According to r2SCAN+rVV10, one Ar atom in non-crystalline GeO2 (static structure, most stable location in one simulation box, center-to-nearest-atom distance in undisturbed glass: 3.15 Å, shortest contact: Ar···O 3.17 Å) (remark: a learned potential made the glass) has a Bader charge on Ar of 0.00 e, a maximum host-atom displacement of 0.03 Å and a deformation energy of the glass of 0.00 eV.

According to r2SCAN+rVV10, one Ar atom in amorphous CaMgSi2O6 (at one cell's bottleneck, in a ring of 2 Ca, 3 Si and 5 O atoms, centred 1.09 Å from the nearest atom of the undisturbed glass, closest contact Ar to O 2.67 Å, at the transition state) (remark: a learned potential made the glass; bonds of the glass change; a lower path may be missing) has a Bader charge on Ar of -0.03 e, a maximum host-atom displacement of 1.79 Å, a deformation energy of the glass of 2.75 eV and a strain energy remaining after removal of the gas of 0.58 eV.

According to r2SCAN, Ar_i diffusion in TiAl3 (I4/mmm) (stable configuration: substitutional Ar plus the Al it ejects, evaluated at the highest-energy saddle for three-dimensional diffusion, 3 Al and 2 Ti around Ar, host Al shifted out of lattice positions) has a Bader charge on Ar of -0.64 e and an Ar Bader volume of 15.7 Å3.

According to r2SCAN, the bound Ar–vacancy pair, with the vacancy on the Ru site, in Ru2Al3 (I4/mmm) (Ar coordination: 9 Al + 5 Ru) has a Bader charge on Ar of -0.37 e and an Ar Bader volume of 16.4 Å3.

At the r2SCAN+rVV10 level, one Ar atom in non-crystalline Y2Si2O7 (static structure, most stable location in one simulation box, center-to-nearest-atom distance in undisturbed glass: 2.52 Å, shortest contact: Ar···O 2.70 Å) (remark: a learned potential made the glass) shows a Bader charge on Ar of -0.02 e, a maximum host-atom displacement of 0.24 Å and a deformation energy of the glass of 0.20 eV.

At the r2SCAN level, Ar_i diffusion in Ti (P6_3/mmc) (at the energy maximum along the 3D migration pathway, Ar 6-fold coordinated by Ti, host Ti pushed off regular sites) shows a Bader charge on Ar of -0.50 e and an Ar Bader volume of 16.5 Å3.